At the DFT (PBE) level, the (10-10) surface of 4H-SiC [P63mc] (10.7 Å film, hydrogen-capped) shows a surface formation energy with respect to the bulk and H2 molecules of -0.079 J m-2.